First-principles data

Ga<sub>4</sub>Al<sub>2</sub>As<sub>5</sub>P [Cm, no. 8] / HSE (remark: doubtful: it includes the strain energy of another functional's geometry) / energy of mixing from Ga2AlP3 and Ga2AlAs3 in the Cmc21 structure: 7.063 meV/atom